aqueous [CeF₄(H₂O)₃]⁻ + F⁻ ⇌ [CeF₅]²⁻ + 3 H₂O by LC-ωPBE-D3(BJ)/SMD//B3LYP-D4 with no outer waters (remark: the same calculation in ωB97M-V/SMD missed its lab check; the method's mean absolute error on like measurements is 10.4 log units) => log10 of the association constant at 25 °C 13.0